Simulation summary

Fr2SnH6 (P-3m1) was studied in DFT-PBEsol (remark: without LO-TO splitting), where its highest optical phonon frequency at Γ equals 1516 cm-1.

Within PET-OMat-S (machine-learned potential), Nb2WSi3C6 (P3m1) (remark: without LO-TO splitting) is found to have a highest optical phonon frequency at Γ of 763 cm-1.

Within DFT-r2SCAN, Na2Ba2UO2S4 (P-1) ((001) in-plane biaxial strain of +4.5%) (remark: without LO-TO splitting) is found to have a highest optical phonon frequency at Γ of 664 cm-1.

AgSbO2 (R-3m) was studied in SevenNet-l3i5 (machine-learned potential) (remark: without LO-TO splitting), where its highest optical phonon frequency at Γ equals 625 cm-1.

Within PET-OMAD-S (machine-learned potential), Au2BiSe (R-3m) (remark: without LO-TO splitting) is found to have a highest optical phonon frequency at Γ of 117 cm-1.

Within DFT-r2SCAN, AlB2-type CrB2 ((0001) in-plane biaxial strain of -1.5%) (remark: doubtful; without LO-TO splitting) is found to have a highest optical phonon frequency at Γ of 945 cm-1.

VPd6Au2 (C2/m) was studied in MACE-MPA-0 (machine-learned potential) (remark: without LO-TO splitting), where its highest optical phonon frequency at Γ equals 178 cm-1.

AgSbS (Pnma) was studied in SevenNet-l3i5 (machine-learned potential) (remark: without LO-TO splitting), where its highest optical phonon frequency at Γ equals 323 cm-1.

KB2AsO6 (R-3) was studied in DFT-PBEsol (remark: without LO-TO splitting), where its highest optical phonon frequency at Γ equals 1216 cm-1.

Within MACE-MPA-0 (machine-learned potential), BeHg3S2Te2 (R3m) (remark: without LO-TO splitting) is found to have a highest optical phonon frequency at Γ of 499 cm-1.

Within PET-OMat-S (machine-learned potential), Ag2BiTlSe4 (C2/m) (remark: without LO-TO splitting) is found to have a highest optical phonon frequency at Γ of 147 cm-1.

Within DFT-r2SCAN, Ba2AlBi5 (I4mm) (remark: without LO-TO splitting) is found to have a highest optical phonon frequency at Γ of 174 cm-1.

Within rigid-ion Morse (force field), Sc2SiO5 (Pnma) (remark: without LO-TO splitting) is found to have a highest optical phonon frequency at Γ of 1000 cm-1.

CdZnSiO4 (P2/m) was studied in MACE-MPA-0 (machine-learned potential) (remark: without LO-TO splitting), where its highest optical phonon frequency at Γ equals 704 cm-1.

MoRuCo (P6_3/mmc) was studied in PET-OMat-S (machine-learned potential) (remark: without LO-TO splitting), where its highest optical phonon frequency at Γ equals 256 cm-1.

Within DFT-PBEsol, KBiSTe (R3m) (remark: without LO-TO splitting) is found to have a highest optical phonon frequency at Γ of 205 cm-1.